Calculated properties

Formula; Symmetry; Case; Functional; Remark; Result; observed
Al₃AgS₅; P3m1; -; r2SCANh; -; "calculated density 3.16 g/cm3; decomposition energy (negative if stable) 125 meV/atom"; -
rhenium ditelluride; P1̄; -; r2SCAN+rVV10; -; "calculated density 9.47 g/cm3; cohesive energy of the solid 4.44 eV per atom"; ReTe2 (orthorhombic, Pbca): density 9.712 g/cm³ (calculated from lattice constants)
Tm₂BaO₄; Fd3̄m; -; DFT (PBE); -; atomic volume 17.2 Å3/atom; -
AgKF₂; I4₁/amd; -; r2SCAN+rVV10; -; atomic volume 16.3 Å3/atom; -
half-Heusler NiCrAs; -; -; DFT (r2SCAN); -; formation energy per atom -0.18 eV per atom; -
Zn₂CsPS; I4mm; -; hybrid DFT (HSE06); -; calculated energy gap 2.51 eV; -
Zr5Sb3; P63/mcm; -; DFT (r2SCAN); -; formation energy per atom -0.77 eV per atom; -
NbO₅As; P4/n; -; hybrid DFT (HSE06); -; calculated smallest valence-to-conduction band separation at the same k-point 5.07 eV; -
Al₃Co₂Li₉; P4/mmm; -; DFT (PBE); -; atomic volume 16.5 Å3/atom; -
WVCr₂O₈; Imm2; -; r2SCAN+U; -; decomposition energy (negative if stable) 16 meV/atom; -
Zr₃Se₂Br₆; P3̄m1; -; hybrid DFT (HSE06); -; calculated energy gap 0.00 eV; -
Cu₄Rb₃O₈; P1̄; species: CO2; DFT (r2SCAN); -; "energy released on CO₂ uptake 1.43 eV per molecule; first-step gravimetric CO₂ capacity 10.3 %"; -
NH₄HPCl₃; P2₁; -; r2SCAN+D4; -; net magnetic moment μ 0.00 μB/atom; -
Ca₂AsI; R3̄m; -; HSEsol; -; "calculated smallest valence-to-conduction band separation at the same k-point 2.52 eV; calculated SOC-corrected band gap 2.03 eV; calculated density 3.88 g/cm3; decomposition energy (negative if stable) -36 meV/atom"; -
SnCu; P6̄m2; -; r2SCAN+rVV10; -; "calculated density 7.60 g/cm3; decomposition energy (negative if stable) 246 meV/atom; cohesive energy of the solid 3.57 eV per atom; D(EF) 0.42 per eV per atom"; -
K2Si3Cl14; Pm; -; r2SCAN+rVV10; -; "calculated density 1.88 g/cm3; decomposition energy (negative if stable) 48 meV/atom; cohesive energy of the solid 3.44 eV per atom"; -
ScFeO₃; Pnma; -; r2SCAN+U; -; B0 198 GPa; -
Nb₅C₄S; R3m; -; DFT (PBE); -; formation energy per atom -0.63 eV per atom; -
Hf₂LaTlS₆; Pmc2₁; -; r2SCAN+rVV10; without LO-TO splitting; highest optical phonon frequency at Γ 427 cm⁻¹; -
Cu₃CaBaO₅; Cmmm; -; DFT (r2SCAN); -; formation energy per atom -1.68 eV per atom; -
SnZnIrLu; F4̄3m; -; DFT (r2SCAN); -; atomic volume 18.1 Å3/atom; -
PdCs₂ICl₅; I4mm; -; DFT (r2SCAN); -; formation energy per atom -1.36 eV per atom; -
Al₃PS₃; Cc; -; r2SCAN+rVV10; -; net magnetic moment μ 0.00 μB/atom; -
Hg3AsS4Cl; P63mc; -; DFT (PBE); -; "calculated density 5.65 g/cm3; decomposition energy (negative if stable) 7 meV/atom; cohesive energy of the solid 2.16 eV per atom"; -
W2MoO2Br11; P1; -; r2SCAN+rVV10; -; calculated energy gap 0.65 eV; -
BaBiF6; P-1; -; G0W0 from HSE06; -; "lowest direct QP gap from one-shot GW starting from HSE06 4.82 eV; minimum direct gap minus fundamental gap (G0W0 on HSE06) 0.34 eV"; -
Nb(BO3)(TeO3); P21; -; an optimally tuned hybrid with spin-orbit coupling; -; calculated energy gap 5.44 eV; -
Cr2TeO6; P42/mnm; -; DFT (PBE); -; "calculated density 5.65 g/cm3; decomposition energy (negative if stable) 66 meV/atom; cohesive energy of the solid 4.80 eV per atom"; -
alpha-vanadium(IV) oxide sulfate; -; -; r2SCAN+rVV10; -; "largest atomic magnetic moment 0.72 μB; μ0M 0.16 T; energetic preference for ferromagnetism over the lowest-lying alternative ordering 1 meV per magnetic atom"; -
Lu₃O₄F; R3̄m; -; DFT (PBE); -; net magnetic moment μ 0.00 μB/atom; -
CrSc₂FeN₄; Fmmm; -; HSE06+D3; -; formation energy per atom -1.36 eV per atom; -
CoFeAs; P6̄2m; -; DFT (r2SCAN); -; "largest atomic magnetic moment 2.81 μB; μ0M 0.00 T; absolute value of the spin polarization at EF 0.0 %; energetic preference for ferromagnetism over the lowest-lying alternative ordering -7 meV per magnetic atom"; -